DFT results

Al0.3125Ga0.6875As0.625P0.375/AlP0.75As0.25 heterojunction, coherently strained to (001)-oriented AlP0.75As0.25
functional: HSE06 + spin-orbit coupling
electron barrier from Al0.3125Ga0.6875As0.625P0.375 into AlP0.75As0.25: -0.437 eV
hole barrier from Al0.3125Ga0.6875As0.625P0.375 into AlP0.75As0.25: 0.652 eV
theoretical energy gap of Al₀.₃₁₂₅Ga₀.₆₈₇₅As₀.₆₂₅P₀.₃₇₅: 1.898 eV
theoretical energy gap of AlP0.75As0.25: 2.113 eV

GaSb/In₀.₁₈₇₅Al₀.₆₂₅Ga₀.₁₈₇₅Sb heterojunction, coherently strained to (001)-oriented InAs
functional: HSE06 + spin-orbit coupling
electron barrier from GaSb into In₀.₁₈₇₅Al₀.₆₂₅Ga₀.₁₈₇₅Sb: 0.366 eV
hole barrier from GaSb into In₀.₁₈₇₅Al₀.₆₂₅Ga₀.₁₈₇₅Sb: 0.209 eV
theoretical energy gap of GaSb: 0.610 eV
theoretical energy gap of In₀.₁₈₇₅Al₀.₆₂₅Ga₀.₁₈₇₅Sb: 1.186 eV

Al0.4375Ga0.5625As0.8125Sb0.1875/In0.3125Al0.125Ga0.5625As on InP(001)
functional: HSE06 + spin-orbit coupling
electron barrier from Al₀.₄₃₇₅Ga₀.₅₆₂₅As₀.₈₁₂₅Sb₀.₁₈₇₅ into In₀.₃₁₂₅Al₀.₁₂₅Ga₀.₅₆₂₅As: -0.488 eV
hole barrier from Al₀.₄₃₇₅Ga₀.₅₆₂₅As₀.₈₁₂₅Sb₀.₁₈₇₅ into In₀.₃₁₂₅Al₀.₁₂₅Ga₀.₅₆₂₅As: 0.045 eV
theoretical energy gap of Al₀.₄₃₇₅Ga₀.₅₆₂₅As₀.₈₁₂₅Sb₀.₁₈₇₅: 1.257 eV
theoretical energy gap of In₀.₃₁₂₅Al₀.₁₂₅Ga₀.₅₆₂₅As: 0.814 eV

Mg0.0625Cd0.125Zn0.8125O/Mg0.375Zn0.625O on ZnO(0001)
functional: HSE06 + spin-orbit coupling
electron barrier from Mg₀.₀₆₂₅Cd₀.₁₂₅Zn₀.₈₁₂₅O into Mg₀.₃₇₅Zn₀.₆₂₅O: 0.764 eV
theoretical energy gap of Mg₀.₀₆₂₅Cd₀.₁₂₅Zn₀.₈₁₂₅O: 2.219 eV
theoretical energy gap of Mg₀.₃₇₅Zn₀.₆₂₅O: 3.341 eV

In₀.₃₁₂₅Al₀.₃₇₅Ga₀.₃₁₂₅As₀.₄₃₇₅P₀.₅₆₂₅/Al₀.₁₈₇₅Ga₀.₈₁₂₅As₀.₆₈₇₅P₀.₃₁₂₅ heterojunction, coherently strained to (001)-oriented GaAs
functional: HSE06 + spin-orbit coupling
electron barrier from In₀.₃₁₂₅Al₀.₃₇₅Ga₀.₃₁₂₅As₀.₄₃₇₅P₀.₅₆₂₅ into Al₀.₁₈₇₅Ga₀.₈₁₂₅As₀.₆₈₇₅P₀.₃₁₂₅: 0.016 eV
hole barrier from In₀.₃₁₂₅Al₀.₃₇₅Ga₀.₃₁₂₅As₀.₄₃₇₅P₀.₅₆₂₅ into Al₀.₁₈₇₅Ga₀.₈₁₂₅As₀.₆₈₇₅P₀.₃₁₂₅: -0.217 eV
theoretical energy gap of In₀.₃₁₂₅Al₀.₃₇₅Ga₀.₃₁₂₅As₀.₄₃₇₅P₀.₅₆₂₅: 1.977 eV
theoretical energy gap of Al₀.₁₈₇₅Ga₀.₈₁₂₅As₀.₆₈₇₅P₀.₃₁₂₅: 1.776 eV

Ge₀.₁₈₇₅Si₀.₈₁₂₅/Si heterojunction, coherently strained to (001)-oriented Si₀.₉₀₆₂₅Ge₀.₀₉₃₇₅
functional: HSE06 + spin-orbit coupling
electron barrier from Ge0.1875Si0.8125 into Si: -0.114 eV
hole barrier from Ge0.1875Si0.8125 into Si: 0.156 eV
theoretical energy gap of Ge0.1875Si0.8125: 1.025 eV
theoretical energy gap of Si: 1.067 eV

InAs/CdSe heterojunction, coherently strained to (110)-oriented CdSe
functional: HSE06 + spin-orbit coupling
remark: this method failed a lab check: barrier for electrons
electron barrier from InAs into CdSe: 0.316 eV

In₀.₁₂₅Ga₀.₈₇₅As₀.₆₈₇₅Sb₀.₃₁₂₅/Al₀.₆₈₇₅Ga₀.₃₁₂₅As₀.₇₅Sb₀.₂₅ heterojunction, coherently strained to (001)-oriented InP
functional: HSE06 + spin-orbit coupling
electron barrier from In₀.₁₂₅Ga₀.₈₇₅As₀.₆₈₇₅Sb₀.₃₁₂₅ into Al₀.₆₈₇₅Ga₀.₃₁₂₅As₀.₇₅Sb₀.₂₅: 0.556 eV
hole barrier from In₀.₁₂₅Ga₀.₈₇₅As₀.₆₈₇₅Sb₀.₃₁₂₅ into Al₀.₆₈₇₅Ga₀.₃₁₂₅As₀.₇₅Sb₀.₂₅: 0.349 eV
theoretical energy gap of In₀.₁₂₅Ga₀.₈₇₅As₀.₆₈₇₅Sb₀.₃₁₂₅: 0.592 eV
theoretical energy gap of Al₀.₆₈₇₅Ga₀.₃₁₂₅As₀.₇₅Sb₀.₂₅: 1.497 eV

β-In₀.₅Al₀.₅GaO₃/β-AlGaO₃ heterojunction, coherently strained to (001)-oriented β-Ga₂O₃
functional: a dielectric-dependent hybrid + spin-orbit coupling
electron barrier from β-In0.5Al0.5GaO3 into β-AlGaO3: 0.924 eV
theoretical energy gap of β-In0.5Al0.5GaO3: 4.815 eV
theoretical energy gap of β-AlGaO₃: 6.044 eV

Ga₀.₁₈₇₅In₀.₈₁₂₅P/Cd₀.₃₇₅Zn₀.₆₂₅Se heterojunction, coherently strained to (110)-oriented InP
functional: HSE06 + spin-orbit coupling
remark: this method failed a lab check: barrier for electrons
electron barrier from Ga0.1875In0.8125P into Cd0.375Zn0.625Se: 0.002 eV

GaSb/GaAs0.1875Sb0.8125 on InAs(001)
functional: HSE06 + spin-orbit coupling
electron barrier from GaSb into GaAs₀.₁₈₇₅Sb₀.₈₁₂₅: -0.243 eV
hole barrier from GaSb into GaAs₀.₁₈₇₅Sb₀.₈₁₂₅: 0.055 eV
theoretical energy gap of GaSb: 0.610 eV
theoretical energy gap of GaAs₀.₁₈₇₅Sb₀.₈₁₂₅: 0.422 eV

Ge/Ge₀.₆₈₇₅Si₀.₃₁₂₅ heterojunction, coherently strained to (110)-oriented Si₀.₅Ge₀.₅
functional: HSE06 + spin-orbit coupling
electron barrier from Ge into Ge0.6875Si0.3125: -0.020 eV
hole barrier from Ge into Ge0.6875Si0.3125: 0.332 eV
theoretical energy gap of Ge: 0.548 eV
theoretical energy gap of Ge0.6875Si0.3125: 0.860 eV